Calculated properties

r²SCAN with HSE06 band edges gives La on Sr's site in SrCa5O6 (C2/m) (in the growth that favours it most) a formation energy E_f of the defect with charge +1 for a Fermi level at the top of the valence band of -3.98 eV and a formation energy E_f of the defect with charge 0 for a Fermi level at the top of the valence band of 1.18 eV.

r²SCAN+rVV10 with HSE06 band edges gives a Zn substitutional on In in wurtzite indium(III) antimonide (in the growth limit that most favours this defect) a formation energy E_f of the defect with charge 0 for a Fermi level at the top of the valence band of 0.29 eV and a formation energy E_f of the defect with charge -1 for a Fermi level at the top of the valence band of 0.32 eV.

r²SCAN+rVV10 with HSE06 band edges predicts that a Ba substitutional on K in K2AgAs3Se6 (P21/c) (4e position (0.28, 0.63, 0.61), grown under conditions most conducive to this defect) (remark: further charges may be stable) has a formation energy E_f of the defect with charge +1 for a Fermi level at the top of the valence band of -0.45 eV.

r²SCAN+rVV10 with HSE06 band edges gives N on Ge's site in Sr3GeO (Pnma) (in the growth that favours it most) a formation energy E_f of the defect with charge +1 for a Fermi level at the top of the valence band of 1.64 eV, a formation energy E_f of the defect with charge 0 for a Fermi level at the top of the valence band of 2.00 eV and a formation energy E_f of the defect with charge -1 for a Fermi level at the top of the valence band of 2.76 eV.

r²SCAN+rVV10 with HSE06 band edges gives Br on Se's site in KAuSe (Cmcm) (in the growth that favours it most) a formation energy E_f of the defect with charge +1 for a Fermi level at the top of the valence band of 1.23 eV and a formation energy E_f of the defect with charge -1 for a Fermi level at the top of the valence band of 3.48 eV.

r²SCAN with HSE06 band edges predicts that a Hf-site vacancy in half-Heusler HfCoSb (in the growth limit that most favours this defect) has a formation energy E_f of the defect with charge +1 for a Fermi level at the top of the valence band of 1.81 eV, a formation energy E_f of the defect with charge -1 for a Fermi level at the top of the valence band of 2.38 eV, a formation energy E_f of the defect with charge -2 for a Fermi level at the top of the valence band of 3.49 eV, a formation energy E_f of the defect with charge -3 for a Fermi level at the top of the valence band of 4.63 eV and a formation energy E_f of the defect with charge -4 for a Fermi level at the top of the valence band of 5.92 eV.

r²SCAN with HSE06 band edges gives an In-site vacancy in Li4InAsO6 (C2) (in the growth limit that most favours this defect) (remark: further charges may be stable) a formation energy E_f of the defect with charge +2 for a Fermi level at the top of the valence band of 1.86 eV, a formation energy E_f of the defect with charge +1 for a Fermi level at the top of the valence band of 3.00 eV, a formation energy E_f of the defect with charge 0 for a Fermi level at the top of the valence band of 4.49 eV, a formation energy E_f of the defect with charge -1 for a Fermi level at the top of the valence band of 6.48 eV, a formation energy E_f of the defect with charge -2 for a Fermi level at the top of the valence band of 7.24 eV and a formation energy E_f of the defect with charge -3 for a Fermi level at the top of the valence band of 9.76 eV.

r²SCAN with HSE06 band edges gives a Ge self-interstitial in Mg6GeO8 (Fm-3m) (in the growth limit that most favours this defect) (remark: further charges may be stable) a formation energy E_f of the defect with charge +4 for a Fermi level at the top of the valence band of -10.32 eV, a formation energy E_f of the defect with charge +2 for a Fermi level at the top of the valence band of -3.73 eV, a formation energy E_f of the defect with charge +1 for a Fermi level at the top of the valence band of 1.63 eV and a formation energy E_f of the defect with charge 0 for a Fermi level at the top of the valence band of 6.75 eV.

r²SCAN+rVV10 with HSE06 band edges gives interstitial H in 3R-tungsten disulphide (in the growth limit that most favours this defect) a formation energy E_f of the defect with charge +1 for a Fermi level at the top of the valence band of 1.48 eV, a formation energy E_f of the defect with charge 0 for a Fermi level at the top of the valence band of 2.59 eV and a formation energy E_f of the defect with charge -1 for a Fermi level at the top of the valence band of 3.88 eV.

r²SCAN with HSE06 band edges predicts that P on As's site in BeSiAsP (Cc) (in the growth that favours it most) has a formation energy E_f of the defect with charge 0 for a Fermi level at the top of the valence band of -0.03 eV.

r²SCAN with HSE06 band edges gives a Ho-site vacancy in PrHo3S6 (P21/m) (2e position (0.44, 0.25, 0.33), grown under conditions most conducive to this defect) (remark: further charges may be stable) a formation energy E_f of the defect with charge +3 for a Fermi level at the top of the valence band of 1.78 eV, a formation energy E_f of the defect with charge +2 for a Fermi level at the top of the valence band of 1.66 eV, a formation energy E_f of the defect with charge +1 for a Fermi level at the top of the valence band of 1.69 eV, a formation energy E_f of the defect with charge -1 for a Fermi level at the top of the valence band of 3.18 eV and a formation energy E_f of the defect with charge -3 for a Fermi level at the top of the valence band of 5.23 eV.

r²SCAN+rVV10 with HSE06 band edges gives a Nd substitutional on Zr in 1T-zirconium(IV) sulfide (in the growth limit that most favours this defect) a formation energy E_f of the defect with charge +3 for a Fermi level at the top of the valence band of 1.45 eV, a formation energy E_f of the defect with charge +2 for a Fermi level at the top of the valence band of 2.07 eV, a formation energy E_f of the defect with charge +1 for a Fermi level at the top of the valence band of 2.39 eV and a formation energy E_f of the defect with charge -1 for a Fermi level at the top of the valence band of 2.47 eV.